First-principles data

Crystal  Space group  Case  Functional  Harmonic average of the effective mass of holes over crystal directions [m0]
In2YRbBr6  R3, no. 146  at the lattice parameters of RbYIn2Cl6  r2SCAN+rVV10  1.118